First-principles data

r²SCAN predicts that Ag2 Ge1 O3 (Cmc2₁) has a volume of 14.6 Å³/atom.
r²SCAN gives N13 V2 W10 (Pmm2) a largest atomic moment of 0.90 μB, a magnetisation of 0.01 T, a size of the spin polarisation at Fermi level of 3 % and a lead of parallel spins over the best other order of -18 meV per magnetic atom.
HSE gives In1 Li1 Mg3 Te5 (P1) a theoretical band gap of 2.71 eV.
RPBE gives the (0001) surface of Ni2In2Sn (P3m1) an adsorption energy of CO by RPBE of -0.80 eV.
r²SCAN+rVV10 predicts that Ba3 Ge1 I2 (C2/m) has a formation energy of -1.44 eV/atom.
r²SCAN+U gives Cs1 Fe1 O4 Si1 (Pna2₁) a largest atomic moment of 3.80 μB, a magnetisation of 0.00 T and a lead of parallel spins over the best other order of -14 meV per magnetic atom.
r²SCAN+rVV10 predicts that SrPbBi2 (P4/mmm) has a shear modulus of 11 GPa and a Young's modulus of 31 GPa.
r²SCAN+rVV10 gives a (101)-oriented surface of Ge1 Mn1 Sb2 (I4̄2d) (remark: perhaps lowered by a distortion) a surface energy of 0.72 J/m2.
GW (G0W0@r²SCAN) predicts that Ca3 Pb1 S4 (C2/m) (start: r²SCAN) has a theoretical band gap of 3.71 eV.
r²SCAN predicts that enargite-type Cu₃SbS₄ has a bulk modulus of 76 GPa.
GGA-PBEsol predicts that La2 O2 Tl1 (I4/mmm) has a shear modulus of 28 GPa and a Young's modulus of 73 GPa.
r²SCAN predicts that a (0001)-oriented surface of C1 Mo2 Nb3 Si3 (P6₃/mcm) has a work function of 4.12 eV.
r²SCAN gives Mg3 O8 Os2 (C2/m) a bulk modulus of 141 GPa.
HSE gives ZnSnP2 (P3m1) a theoretical band gap of 0.00 eV. As measured, ZnSnP2 (I-42d) has a band gap of 1.45 eV (298 K).
r²SCAN gives YCo4B2C (Cmmm) a net magnetic moment of 0.00 μB/atom.
r²SCAN predicts that Zn4Ta2O9 (Pbcn) has a density of 7.72 g/cm³, an energy above competing phases of 34 meV/atom and a cohesive energy of 5.46 eV/atom.
r²SCAN+rVV10 predicts that Se3 Sn2 (Pnma) has a bulk modulus of 28 GPa.
r²SCAN gives Mg25Te2S23 (Immm) a shear modulus of 45 GPa and a Young's modulus of 111 GPa.
r²SCAN+U+rVV10 predicts that Ag15Co15Pt2InSbO38 (P3) has a bulk modulus of 132 GPa.
r²SCAN gives a (130)-oriented surface of Cu1 K1 Lu2 S4 (Cmcm) an ionization energy of 4.51 eV.
r²SCAN predicts that Cu4 Si1 (I4/m) has a formation energy of -0.05 eV/atom.
r²SCAN+rVV10 predicts that Ba1 Ga2 Se8 Si2 (P422) has a formation energy of -0.88 eV/atom.
HSE predicts that Hg1 O1 (Pnma) has a formation energy of -0.28 eV/atom. In experiments on Hg1 O1 (Pnma), the formation enthalpy is -90.21 kJ/mol (yellow, 298 K).
r²SCAN predicts that N2 Ta1 Y1 (P6₃/mmc) has a theoretical band gap of 0.00 eV.